ZnInGaO4 in R3m, Ta on Ga's site, ordered model, charge +2, no free-carrier scattering, 1e20 defects/cm³, 300 K, relaxation-time approximation
functional: r2SCAN + T-matrix and Boltzmann transport
remark: this method missed its lab check on dopants that give free carriers; the defect's scattering is probably a little low; the real, disordered material conducts heat much less well
vibrational frequency below which modes carry 50% of the phonon heat flux: 1.4 THz
phonon mean free path Λ corresponding to a normalized cumulative thermal conductivity of 50%: 230 nm

O-site Cl in amorphous In-Zn mixed oxide ([In]:[Zn] = 5:1), O site with Zn–O = 1.93 Å and In–O = 2.10, 2.14 Å before defect formation
functional: HSE06 (relaxed in HSE06)
remark: a learned potential made the glass; not checked against measurements; one site in one model
V_O filling energy per ½Cl₂ (charge 0 vacant, +1 occupied, εF at the CBM, negative if energy is released): -2.80 eV
V_O filling energy per ½Cl₂ (charge +2 vacant, +1 occupied, εF at the CBM, negative if energy is released): -1.38 eV

Mg impurity at the coincidence interface of (111)-oriented Cu and (0001)-oriented Ti, 1 solute per 0.66 nm², 4:3 surface unit cell match, twist angle 30°, Ti strain -0.6% and -0.6%
functional: r2SCAN meta-GGA
remark: not checked against measurements; an idealized interface, with no sites tried inside the Ti; the conductor would break within itself first
ΔE_seg at the Ti fracture surface, referenced to the substitutional solute in bulk Cu (< 0 favors segregation): -0.34 eV

hydroxylated monoclinic ZrO2(-111), with 4.5 bridging OH per nm², tricarbonyl(trimethylenemethane)ruthenium adsorbed on a full inhibitor layer of butanal (bound by butanal + H* → C4H9O*; 3.0 per nm²), less one molecule per cell,, 1.33 nm² cell
functional: rev-vdW-DF2//r2SCAN+rVV10
remark: not checked against measurements
molecular E_ads, negative for exothermic adsorption: -0.78 eV

gaseous SnBr2, name: tin dibromide
functional: binary-encounter-Bethe (BEB) theory on Hartree-Fock orbitals with an ωB97M-V threshold
remark: not checked against measurements
rate coefficient for ionization by electron impact (Maxwell–Boltzmann distribution, k_BT_e = 2 eV): 4.8e-16 m³/s
rate coefficient for ionization by electron impact (Maxwell–Boltzmann distribution, k_BT_e = 3 eV): 3.8e-15 m³/s
rate coefficient for ionization by electron impact (Maxwell–Boltzmann distribution, k_BT_e = 5 eV): 2.3e-14 m³/s
rate coefficient for ionization by electron impact (Maxwell–Boltzmann distribution, k_BT_e = 10 eV): 1e-13 m³/s

clean Si₀.₅Ge₀.₅(100)-p(2×2) with buckled dimers, SiCl4 adsorbed, 1.22 nm² surface unit cell, gas-phase pressure of 10 Pa
functional: transition-state theory on optB88-vdW//r2SCAN+rVV10
remark: not checked against measurements; one random arrangement of the alloy
lg θeq for molecular adsorption at 250 °C, with no reactions considered: -7.1

reaction MoS₃(g) + e⁻ → MoS₂⁺(g) + S(g) + 2e⁻
functional: ωB97M-V//ωB97X-D3(BJ)
remark: not checked against measurements; the double hybrid and the other functionals disagree
thermochemical onset at 0 K: 12.10 eV

clean Ru(0001), reaction [C2H2N3]H* + Hf(NMe2)4 → [C2H2N3]Hf(NMe2)3* + HNMe2 (Hf(NMe2)4 = tetrakis(dimethylamido)hafnium) at a full inhibitor layer of 1,2,4-triazole (bound by triazole → C2H3N3*; 3.8 per nm²), less one molecule per cell,, 1.57 nm² supercell
functional: r2SCAN+rVV10
remark: not checked against measurements
energy of the adsorbed products relative to the separated reactants: -1.90 eV

gas-phase dissociation CF3C≡CH⁻ → CF2CCH + F⁻, parent molecule: 3,3,3-trifluoropropyne
functional: ωB97M-V//ωB97X-D3(BJ)
remark: not checked against measurements; the ion is at best metastable
energy of dissociation at 0 K: 1.50 eV

cubic Al2 Pt1 in Fm3̄m, No. 225, neutral platinum monovacancy (V_Pt), Δμ_Pt = 0 relative to the pure element
functional: RPBE on rescaled r2SCAN geometries
remark: not checked against measurements
defect formation enthalpy ΔHf: 3.51 eV

breakdown of Al(CH₂CHCH₂)I₂ already adsorbed on Al/Rh-terminated RhAl(110) into AlI₂* and CH₂CHCH₂*
functional: harmonic transition-state theory on optB88-vdW//rev-vdW-DF2
remark: the same calculation in rev-vdW-DF2 missed its lab check on barriers
log10 of the rate constant of the forward reaction in s⁻¹ at 200 °C: 1.7
log10 of the rate constant of the forward reaction in s⁻¹ at 300 °C: 3.8
log10 of the rate constant of the forward reaction in s⁻¹ at 400 °C: 5.2
log₁₀ of the surface reaction probability per collision from the gas phase at 300 °C: 0.0

adsorbate-free CoSi₂(111) cut to expose an intact Si-Co-Si sandwich layer, N atom (bonded to H and 2 C, and to Si of the surface) of intact adsorbed HNMe2, adsorbate coverage of 0.91 per nm²
functional: PBEsol ΔSCF on r2SCAN+rVV10 geometries
remark: its lab check passed, but had no case like this
N 1s core-level binding energy relative to EF (calibrated against one experimental peak): 400.82 eV

Si(100)-(2×1) with Cl-Si-Si-Cl surface dimers (one Cl per dimer atom), reaction Cl* + BuSH → SBu* + HCl (BuSH = butanethiol), 1.18 nm² supercell
functional: optB88-vdW//r2SCAN+rVV10
remark: not checked against measurements
energy of the adsorbed products relative to the separated reactants: 0.01 eV
ΔEr for non-interacting reactants going to non-interacting products: 0.01 eV
energy cost of desorbing the volatile by-product: 0.01 eV

hexagonal Si3 Ti5 in P6₃/mcm, No. 193, silicon-site nickel (Ni_Si)
functional: r2SCAN meta-GGA
remark: a lower electronic state may exist
local magnetic moment on Ni: 0.0 Bohr magnetons
defect relaxation volume: -1.8 Å^3
closest Ni-Ti contact: 2.56 Å
closest Ni-Si contact: 2.97 Å

amorphous Si₃N₄ surface with 4.3 NH₂ and 4.3 NH groups per nm², In atom (in C2H6In; bonded to 2 C, and to 2 N of the surface) of reacted InMe3 (split into C2H6In (on N) and CH3 (on Si)), adsorbate coverage of 0.86 per nm²
functional: PBEsol ΔSCF on r2SCAN+rVV10 geometries
remark: its lab check passed, but had no case like this; one small patch, and a learned potential made the glass; the surface is metastable, as it has a lower form; its calibration, in a metal, may not carry over; other products may be lower
binding energy Eb of the indium 3d5/2 level with respect to the vacuum level of the surface without adsorbates (calibrated to one measured line): 448.97 eV

orthorhombic B2 Ir1 V2 in Pnnm, No. 58, DFT-r2SCAN optimised structure, c0 < a0 < b0
functional: HSE06 hybrid DFT
ballistic-limit conductance per cross-sectional area, current crossing the (111) plane: 0.595 ×10¹⁵ S/m²

sublimation Al(tmeda)H3(s) → Al(tmeda)H3(g), one-dimensional polymer, space group P21/c, primitive-cell Z = 4
functional: PBE0-D4//rev-vdW-DF2
remark: the same calculation in rev-vdW-DF2 missed its lab check on differences between like compounds
electronic sublimation energy (no vibrational corrections): 109.8 kJ mol⁻¹
sublimation enthalpy ΔH_sub at 298 K: 102.6 kJ mol⁻¹
static sublimation energy (D4 dispersion term only): 67.8 kJ mol⁻¹

decomposition of chemisorbed or physisorbed TiBr₂ to surface-bound TiBr and Br on N/Ti-terminated TiN(100)
functional: r2SCAN+rVV10//rev-vdW-DF2
remark: the same calculation in rev-vdW-DF2 missed its lab check
activation barrier relative to the adsorbed reactant: 1.35 eV

Zr on the Hf sublattice at the 180° domain boundary on (100) in polar orthorhombic Hf₀.₅Zr₀.₅O₂ (Pca2_1, No. 29), wall preserving the tetragonal pattern and polar-layer registry, alternating cation layers stacked along c, defect of charge 0 at (0, 0, 0) in the nonpolar parent cell, one per 51 Å² of wall, oxygen shifting only within its metal tetrahedron as the wall advances
functional: r2SCAN+rVV10
remark: not checked against measurements; depends on the cell's width
barrier to domain-wall motion in the defect-free reference, same wall area: 0.281 eV

sapphire (Al₂O₃), aluminum-site silicon (Si_Al), charge-state-specific ground-state geometry
functional: HSE06 hybrid DFT
remark: not checked against measurements
ε(+1/-1) − E_VBM at ΔV/V = -1.5% (hydrostatic): 7.215 eV
ε(+1/-1) − E_VBM at ΔV/V = +1.5% (hydrostatic): 6.931 eV
ε(+1/-1) − E_VBM at -2% biaxial (001) strain: 7.364 eV
ε(+1/-1) − E_VBM at +2% biaxial (001) strain: 6.547 eV
(+1/-1) charge transition level above the VBM at -1% strain under uniaxial stress along [100]: 7.124 eV
(+1/-1) charge transition level above the VBM at +1% strain under uniaxial stress along [100]: 6.981 eV

dissociative electron attachment to gas-phase ZrClBr₂ yielding Br⁻ and ZrClBr
functional: PBE0-D3(BJ)//ωB97X-D3(BJ)
remark: not checked against measurements
thermochemical onset at 0 K: 1.29 eV

amorphous HfO2 with 6.7 OH per nm², C atom (bonded to H, O and C, and to O of the surface) of intact adsorbed MeCHO, coverage 0.84 per nm²
functional: r2SCAN on r2SCAN+rVV10 geometries
remark: one small patch, and a learned potential made the glass; a bond of the surface opens
Q_Bader of C (ground state): 0.99 e
C Bader charge (core-hole state, incl. hole charge): -0.09 e
number of electrons gained by the adsorbate on core-hole formation from Bader analysis, which overestimates the charge transfer: 0.63

the aqueous cleavage of the Ge-Ge bond of Ge(GeH3)(SiH3)(OH)-GeH3 (a cluster model of SiGe) by water, 3 further explicit waters, in pure water, direct path with no adduct
functional: LC-ωPBE-D3(BJ)/SMD//B3LYP-D4
remark: this method missed its lab check
Gibbs free energy of association of the separated reactants into the reactant complex at 25 °C: 14.7 kJ mol⁻¹
Gibbs energy of the transition state relative to the separated reactants (Ge-O forms, Ge-Ge breaks and H transfer, 25 °C): 158.0 kJ/mol
G(product complex) − G(separated reactants) at 25 °C: 15.1 kJ mol⁻¹

isolated neutral Li–K diatomic system, lowest-lying state found, measured from the free-atom dissociation limit
functional: scalar-relativistic LDA
remark: not checked against measurements
potential energy of interaction with the atoms 0.05 Å apart: 11629.7 eV
potential energy of interaction with the atoms 0.07 Å apart: 7417.3 eV
potential energy of interaction with the atoms 0.1 Å apart: 4417.3 eV
potential energy of interaction with the atoms 0.125 Å apart: 3121.6 eV
potential energy of interaction with the atoms 0.15 Å apart: 2323.5 eV
potential energy of interaction with the atoms 0.2 Å apart: 1428.2 eV